DFT results

When Mo2NbN3 in P-3m1 is calculated with GGA-PBE (remark: doubtful: it includes the strain energy of another functional's geometry), the formation energy is -0.34 eV atom⁻¹.
We ran MACE-MPA-0 (machine-learned potential) on RuCo3Ge2Si2 in Cm and found that its formation energy is -0.33 eV atom⁻¹.
When ordered GaP0.5As0.5 in P-4m2 (cell parameters taken from In2PAs) is calculated with PET-OMAD-S (machine-learned potential) (remark: without LO-TO splitting), the highest phonon wavenumber at q = 0 (without LO–TO splitting) is 261 cm-1.
We ran GGA-PBE on YIn2N3 in P-3m1 and found that its formation energy is -0.35 eV atom⁻¹.
We ran PET-MAD-S 1.6 (machine-learned potential) on In2Ga2Sb3F3 in R3 and found that its formation energy is -0.93 eV atom⁻¹.
We ran GGA-PBEsol on HfSi4C5 in P3m1 and found that its average volume per atom is 11.3 Å^3/atom.
We ran HSE03 on Co3Zn2O8 in P63mc (+1% biaxial strain in the (0001) plane) and found that its calculated band-gap energy is 1.53 eV.
When Ag6ScAl5O12 in P-31m is calculated with MACE-MPA-0 (machine-learned potential), the wavenumber of the lowest-lying optical phonon at the Brillouin zone centre (negative if imaginary) is 62.86 cm-1.
When PbAs2S4 in Pnma is calculated with HSE, the calculated minimum vertical band gap is 1.558 eV.
When Te2Ta2S9 in Fdd2 is calculated with MACE-MPA-0+D3(BJ) (machine-learned potential), the incompressibility is 27 GPa.
We ran PBE+U on KNa6VO6 in R-3m and found that its length of lattice vector a is 9.306 Å and its c lattice constant is 7.680 Å.
We ran MACE-MPA-0 (machine-learned potential) on Na2BiAsSnS6 in P3 (remark: without LO-TO splitting) and found that its highest phonon wavenumber at q = 0 (without LO–TO splitting) is 317 cm-1.